Calculated properties

corundum-type gallium oxide(0001) surface, 9.0 Å thick; revPBE (remark: doubtful: it includes the strain energy of another functional's geometry); surface formation energy 1.14 J/m2
orthorhombic nickel germanide(010) surface (Pnma), 7.0 Å thick; PBE; surface formation energy 1.40 J/m2
monoclinic lithium carbonate(001) surface, 8.4 Å thick; PBEsol; surface formation energy 0.20 J/m2
tungsten phosphide(11-20) surface (P-6m2), 4.8 Å thick; revPBE (remark: doubtful: it includes the strain energy of another functional's geometry); surface formation energy 2.08 J/m2
CoPd(11-20) surface (R-3m), 8.0 Å thick; PBE; surface formation energy 1.65 J/m2
rutile germanium dioxide(100) surface (P42/mnm), 11.2 Å thick; PBEsol+D3(BJ) (remark: doubtful: it includes the strain energy of another functional's geometry); surface formation energy 1.44 J/m2
TiCoNi2Al2(11-20) surface (P3m1), 6.2 Å thick; SevenNet-0 (machine-learned potential); surface formation energy 1.54 J/m2
In3P2As(11-20) surface (P3m1), 6.3 Å thick; r2SCAN; surface formation energy 0.70 J/m2
rutile TiO2 (P42/mnm), (101) surface, 5.0 Å film; Buckingham (force field); surface formation energy 1.81 J/m2; vs experimental value: TiO2 (rutile, P42/mnm): mean surface energy 2.2 J/m² (surface enthalpy)
Pb2SnCd2S5(11-20) surface (R3m), 6.0 Å thick; MACE-MPA-0 (machine-learned potential); surface formation energy 0.32 J/m2
monoclinic lanthanum tantalate(001) surface, 3.8 Å thick; PBEsol; surface formation energy 0.79 J/m2
face-centered cubic palladium(111) surface, 11.4 Å thick; PBE; surface formation energy 1.33 J/m2; vs experimental value: Pd (fcc, Fm-3m): mean surface energy 2.1 J/m²